First-principles data

Compound, Symmetry, Method, Remark, Total magnetic moment per atom [Bohr magnetons per atom]
monoclinic Ni₃O₅Pt, "C2/m, monoclinic", r²SCAN+U, -, 0.00
tetragonal BMn₄Si₂, "I4/mmm, tetragonal", r2SCAN meta-GGA, -, 0.00
monoclinic F₇KTi₂, "P2/m, monoclinic", r²SCAN+U, -, 0.00
Ti4In3B2, P63/mmc, r2SCAN meta-GGA, -, 0.00
orthorhombic ordered Ba₀.₅Sr₀.₅ZrO₃, "Imm2, orthorhombic", r2SCAN meta-GGA, -, 0.00
ZrNbFe4, F-43m, DFT (PBEsol), the magnetic order is undecided, 0.88
cubic cesium potassium antimonide, -, r2SCAN meta-GGA, -, 0.00
cubic Cr₄CuS₈V, "F4̄3m, cubic", r2SCAN meta-GGA, -, 1.00
CuSc2TeO6, Pnma, r²SCAN+rVV10, -, 0.00
orthorhombic NiYZn₄, "Cmcm, orthorhombic", r2SCAN meta-GGA, -, 0.00
cubic NPm₃Tl, "Pm3̄m, cubic", r²SCAN+rVV10, 4f moments left out, 0.00
triclinic AgF₁₃Hg₂Si₂, "P1̄, triclinic", HSEsol, -, 0.00